PET-MAD-S 1.6 (machine-learned potential) gives BeSe3TeZn3 (space group R3m) a formation enthalpy of -0.75 eV atom⁻¹. r2SCAN predicts that AlAs2In3P2 (space group R3m) has a formation enthalpy of -0.43 eV atom⁻¹. LDA predicts that Br5IPtTl2 (space group I4mm) has a formation enthalpy of -0.80 eV atom⁻¹. LDA gives β-CsH3Si a formation enthalpy of -0.25 eV atom⁻¹. HSE06 gives N3TaVZr (space group P3) (remark: doubtful: it includes the strain energy of another functional's geometry) a formation enthalpy of -1.22 eV atom⁻¹. MACE-MPA-0+D3(BJ) (machine-learned potential) predicts that Cs4KCuO2S (space group P4/mmm) has a formation enthalpy of -1.10 eV atom⁻¹. HSE06 predicts that YHfIrZn (space group F-43m) has a formation enthalpy of -0.58 eV atom⁻¹. r2SCAN predicts that C3HfTi2 (space group P3m1) has a formation enthalpy of -0.80 eV atom⁻¹. MACE-MPA-0 (machine-learned potential) predicts that Ga3AlSbAs3 (space group Amm2) has a formation enthalpy of -0.30 eV atom⁻¹. LDA predicts that Al3AsGaSb3 (space group Pmm2) has a formation enthalpy of -0.22 eV atom⁻¹. optB88-vdW gives Mg2PtSiSr (space group I4mm) a formation enthalpy of -0.68 eV atom⁻¹. HSE06 predicts that Ge2PdPt (space group Pmn21) has a formation enthalpy of -0.59 eV atom⁻¹. PBEsol predicts that Ga3Sb3Se2Te4 (space group P-1) has a formation enthalpy of -0.17 eV atom⁻¹. r2SCAN gives B5N4P (space group I-4) a formation enthalpy of -0.77 eV atom⁻¹. r2SCAN+SOC gives SSe3Tl3V (space group R3m) a formation enthalpy of -0.63 eV atom⁻¹. r2SCAN predicts that F6SrZn2 (space group P-31m) has a formation enthalpy of -3.13 eV atom⁻¹.